Calculated properties

Measurements on Ni3Sn (LT, P63/mmc) find a formation enthalpy of -0.243 eV/atom (298 K). Ni₃Sn in Pmmn, no. 59 was studied in PBEsol, where its formation energy equals -0.23 eV/atom.
A sheet of ZrSSe (two layers, parallel, S over Zr) was studied in r2SCAN+rVV10, where its calculated band gap equals 0.89 eV.
Sn2GeSiO8 in Cmmm was studied in r²SCAN, where its formation energy equals -2.05 eV/atom.
Experimentally, CaH2 (Pnma) has a formation enthalpy of -189 kJ/mol (298.15 K). CaH₂ in Fm-3m, no. 225 was studied in PBEsol, where its formation energy equals -0.58 eV/atom.
MoTa in Pm-3m, no. 221 (superlattice with 1/1 periodicity) was studied in SCAN, where its volume equals 16.4 Å³/atom.
In₂EuSi₂ in P4mm, no. 99 was studied in PBEsol, where its density of states within about 0.4 eV of the Fermi level equals 0.696 states/eV per atom, its spin polarisation near the Fermi level equals 72.32 % and its largest spin moment on one atom equals 6.564 μB.
CoPd₃Se₂Te₂ in P3m1, no. 156 was studied in PBEsol+SOC, where its density of states within about 0.4 eV of the Fermi level equals 0.706 states/eV per atom.
Within PBE+D3, BaO₂ in Cmcm, no. 63 is found to have an electron effective mass of 0.90 m_e.
RbLaHfZrO6 in Cm (1 + 1 superlattice) was studied in SevenNet-0 (machine-learned potential), where its formation energy equals -3.23 eV/atom.
A freestanding sheet of VS₂ (two monolayers stacked with a 180° twist, sulfur above vanadium) was studied in PBEsol, where its work function equals 6.09 eV.
Within HSEsol, a sheet of GeSb2Te4 (two layers, turned 180°, Te over Te) (remark: doubtful: the step to a band edge, which was taken from another method's bands, may not hold here) is found to have a work function of 4.23 eV.
Within r2SCAN+rVV10, BiSnCuPd in P3m1, no. 156 is found to have a volume of 20.5 Å³/atom.
Within MACE-MPA-0 (machine-learned potential), FePdNiPt in P4/mmm (2 + 2 superlattice) is found to have a formation energy of -0.11 eV/atom.
Within LDA, a freestanding sheet of B₂CTe (parallel-stacked bilayer, B on top of Te) is found to have a density of states within about 0.2 eV of the Fermi level of 0.270 states/eV per atom and a binding energy of the two layers of 0.351 J/m².
GaAlCu₂Co₂As₂ in Pm, no. 6 (superlattice with 1/1 periodicity) was studied in r²SCAN (remark: doubtful: it includes the strain energy of another functional's geometry), where its formation energy equals -0.10 eV/atom.
Within MS2, CuBa₂O₂Br in R-3m, no. 166 is found to have an electron effective mass of 0.87 m_e.
Cs2WBr6 in Fm-3m was studied in PBEsol, where its calculated band gap equals 0.00 eV.
Nb₃Ta₃As₂P₄ in Imm2, no. 44 (superlattice with 1/1 periodicity) was studied in SevenNet-0 (machine-learned potential), where its elastic Debye temperature equals 339.9 K.
Within PBEsol, ordered CaTe₀.₅Se₀.₅ in P4/nmm, no. 129 (superlattice with 4/4 periodicity) is found to have a density of 4.194 g/cm³, a mean distance to the nearest neighbour of 2.963 Å, a lattice constant a of 4.321 Å, a lattice constant c of 24.32 Å, a mean distance from Te to its 6 nearest neighbours of 3.093 Å and a mean distance from Se to its 6 nearest neighbours of 3.008 Å.
As measured, HfO2 (phase not stated) has a band gap of 5.78 eV. anatase HfO₂ in I4₁/amd, no. 141 was studied in GLLB-SC, where its calculated band gap equals 7.65 eV.
Within PBEsol, TiGeO₄ in Pmma, no. 51 (superlattice with 2/2 periodicity) is found to have a density of 4.637 g/cm³, a mean distance to the nearest neighbour of 1.901 Å, a lattice constant a of 3.745 Å, a lattice constant b of 3.692 Å, a lattice constant c of 9.556 Å and a mean distance from Ge to its 6 nearest neighbours of 1.899 Å.
3R-MoSSe in R3m was studied in LAK, where its hole mass (harmonic mean over directions) equals 0.718 m_e.
A freestanding sheet of GaInSSe (two monolayers stacked with a 180° twist, sulfur above selenium) was studied in LDA (remark: doubtful), where its ionization potential equals 5.57 eV.
SnGe3S2Te2 in Pm was studied in rev-vdW-DF2, where its volume equals 25.9 Å³/atom.